Computed values

GaN, Mn_Ga defect, charge 0, spin 2, about C3v symmetry, nucleus: Ga with 4 N at 1.93 to 1.96 Å, 3.19 Å from the atom with the most spin, mean of 6 alike; PBEsol on HSE06 geometries (remark: the isotropic part lacks core polarization); gallium-69 contact hyperfine constant: 18.1 MHz; anisotropic part (A∥ − a_iso)/2 of the ⁶⁹Ga hyperfine interaction: 1.02 MHz